Computed values

| compound | system | method | remark | ΔH_f [eV atom⁻¹] |
|---|---|---|---|---|
| SnSSe | sheet | LDA | doubtful: it includes the strain energy of another functional's geometry | -0.37 |